ZrNb2MoS8 [Imm2, orthorhombic] by MS-B86bl → DOS near E_F (about ±0.4 eV) 0.632 states/eV per atom
Cd2Zn4STe4Se [Cm, monoclinic] by HSE06 hybrid DFT → E_form -0.6 eV per atom
Mg2Sc2Co(110) [I4/mmm, tetragonal], 8.8 Å thick film by HSE06 hybrid DFT → computed energy gap 0.0 eV
La2PdO2(100) [I4/mmm, tetragonal], 5.9 Å thick film by vdW-DF2 (remark: doubtful: it includes the strain energy of another functional's geometry) → surface energy per unit area 1.0 J/m^2
BeP2 [C2/c, monoclinic], Li_P center (site 4 of 5), 1 out of 32 by DFT-LDA (remark: doubtful: it includes the strain energy of another functional's geometry) → substitutional energy 1.9 eV
Rb4K8SbAsBi2 [Imm2] by DFT (PBEsol) → E_form -0.3 eV per atom
Zr8Au [I4/mmm], (001) surface, 4.2 Å film by HSEsol (remark: doubtful) → DOS near E_F (about ±0.2 eV) 0.562 states/eV per atom
Mg7AuC12 [P1, triclinic], close dopant pair by rMS-RPBEl → computed largest energy gap near the Fermi level 0.567 eV, computed energy of the lowest unoccupied state relative to the highest occupied state 0.567 eV
Cs2ThI6 [P-3m1] by PET-MAD-S 1.6+D3(BJ) (machine-learned potential) → E_form -1.9 eV per atom
Ru2PtCuAl2 [Cmmm, orthorhombic] by BLYP → DOS near E_F (about ±0.2 eV) 0.991 states/eV per atom
Ru4FeGa5 [P4/mmm], (110) surface, 6.3 Å film by HSE06 hybrid DFT (remark: doubtful) → WF 4.8 eV
Zn3S2Se [P-4m2], N substituting for S (site 2 of 2), 1 in 16 by r2SCAN meta-GGA → substitutional energy 3.5 eV
Ba2ZrPdO6 [Fm-3m, cubic], Vac_Zr^{0} center, 40-atom simulation cell, with respect to the elemental phases by N12 → defect formation energy 13.7 eV
CoCu3Sn6 [P3m1] by MACE-MPA-0 (machine-learned potential) → Voigt–Reuss–Hill shear modulus 25.25 GPa, modulus of elasticity (Hill average) 67.60 GPa, ω_max(Γ) of the simulation cell 178.3 1/cm, Cu2Sn3–Co2Sn3 mixing energy (P63/mmc endmembers as reference) -10.56 meV atom⁻¹, Poisson's ratio from the Hill-averaged bulk and shear moduli 0.339, longitudinal acoustic velocity (polycrystalline average) 3.653 km s⁻¹
Sr4Cu2Al3 [C2/m, monoclinic] by DFT-LDA → DOS near E_F (about ±0.2 eV) 0.684 states/eV per atom
Ag2CuAl2(11-20) [R3m, rhombohedral], 5.7 Å thick film by DFT (PBEsol) → WF 4.3 eV